Calculated properties

At the r²SCAN level, CrHfN₂ in No. 187 (remark: doubtful) shows a density of states within about 0.2 eV of the Fermi level of 0.315 states/eV per atom.
At the PBEsol level, Ru₃MoHf₂Si₃ in No. 38 shows a volume of 15 Å³/atom.
At the MACE-MPA-0 (machine-learned potential) level, antiperovskite ZnCNi₃ shows a formation energy of -0.1 eV/atom.
At the PET-MAD-S 1.6 (machine-learned potential) level, Ag2InSn in Cmmm (+1% biaxial strain in the (010) plane) shows a volume of 21 Å³/atom.
According to PBE, Zr₃Mg in No. 221 has a density of states within about 0.2 eV of the Fermi level of 1.108 states/eV per atom, a mean Fermi velocity of 2.442 10⁵ m/s, a shear modulus (Hill average) of 40.37 GPa, a Young's modulus (Hill average) of 103.7 GPa, an elastic constant C11 of 119.0 GPa and an elastic constant C12 of 61.09 GPa.
At the PBEsol level, AlGaB₂N₄ in No. 8 shows a formation energy of -0.9 eV/atom.
According to PBEsol, GaInAs₂ in No. 8 (uniaxially strained by +1.6% along [010], zero transverse strain) has an energy relative to the unstrained cell of 1.828 meV/atom and a uniaxial stress, positive in tension of 1.574 GPa.
According to r²SCAN, Ge₉Si in No. 119 ((001) plane strained biaxially by +2.4%, remaining dimensions unchanged) has a mean distance to the nearest neighbour of 2.481 Å, a shortest distance from Si to its first shell of neighbours of 2.457 Å and a longest distance from Si to its first shell of neighbours of 2.457 Å.
According to r²SCAN, HfAlN in P31m (remark: doubtful: it includes the strain energy of another functional's geometry) has a formation energy of -0.8 eV/atom.
At the SevenNet-0 (machine-learned potential) level, Cd2AsBr in P3m1 shows a lowest optical phonon at the zone centre (negative if imaginary) of 34.36 cm⁻¹.
At the PBE+D3 level, GaInSSe in No. 160 shows a bulk modulus of 33 GPa.
At the MACE-MPA-0+D3(BJ) (machine-learned potential) level, Ti₃SrBa₂O₉ in No. 65 (uniaxially strained by -3.6% along [010], zero transverse strain) shows an energy relative to the unstrained cell of 18.30 meV/atom and a uniaxial stress, positive in tension of -13.42 GPa.
At the LDA level, Ba₂PCl in No. 166 ([11̄00] axis strained uniaxially by +3%) (remark: without LO-TO splitting) shows a highest zone-center phonon frequency of 217 cm-1.
According to PBE+D3(BJ), Sn₂GeSiO₈ in No. 6 (+0.5% equibiaxial strain in (001)) has a volume of 11 Å³/atom.
At the rigid-ion Morse (force field) level, rutile SnO2 in P42/mnm (+0.8% biaxial strain in the (001) plane) shows an energy relative to the unstrained cell of 1.923 meV/atom and a mean in-plane stress, positive in tension of 3.179 GPa.
According to PBEsol, Ge₂CN₄ in No. 41 (at the lattice parameters of Si₂CN₄) has a mean distance to the nearest neighbour of 1.562 Å.